DFT results

Crystal	Symmetry	System	Functional	Result
orthorhombic Nb7Ti3B20	Pmmm	-	DFT (r2SCAN)	bulk modulus 287 GPa
trigonal In6AsP5	P3m1	-	r²SCAN+rVV10	calculated least direct gap 0.84 eV
Ni2InSn2Sb	R-3m	(0001) surface, slab: large	DFT (r2SCAN)	adsorption energy of H by r2SCAN 0.16 eV; adsorption energy of CO by r2SCAN -0.88 eV; adsorption energy of H less that of CO by r2SCAN 1.04 eV
K3AgHgSb2	Pc	(100) surface	DFT (r2SCAN)	surface energy 0.2 J/m²
orthorhombic beryllium silicon nitride	Pmc2_1	-	r²SCAN, without spin-orbit coupling, over all directions	mean electron mass 0.47 electron masses
monoclinic CuS4O13	P2_1/c	-	r²SCAN+U+rVV10	bulk modulus 20 GPa
orthorhombic K2ZrO4	Pbcn	-	hybrid DFT (HSE06)	calculated band gap 5.6 eV
hexagonal Ir2RuB2	P6_3/mmc	(10-10)-oriented surface	DFT (r2SCAN)	surface energy 2.3 J/m²
orthorhombic Ga2CoMg	Pnma	-	DFT (r2SCAN)	shear modulus 56 GPa; Young's modulus 142 GPa
trigonal In2Hf2N	P-3m1	-	r²SCAN+rVV10	net moment 0.0 μB per atom
cubic copper(II) selenide	F-43m	(210)-oriented surface	DFT (r2SCAN)	surface energy 0.5 J/m²
triclinic Sn3SrO7	P-1	-	DFT (r2SCAN)	bulk modulus 157 GPa
rhombohedral MgCaBaH6	R3	-	DFT (r2SCAN)	energy of formation -0.4 eV per atom
orthorhombic RuSc3Br4	Pnma	(100)-oriented surface	DFT (r2SCAN)	surface energy 0.1 J/m²
rhombohedral ScGeS3	R-3	-	DFT (r2SCAN)	volume 23 Å³ per atom
monoclinic ScNa2SbTe4	P2/m	-	HSE06 with spin-orbit coupling	excess of the least direct gap over the band gap by HSE06 with spin-orbit coupling 0.07 eV; narrowing of HSE06's band gap by spin-orbit coupling 0.09 eV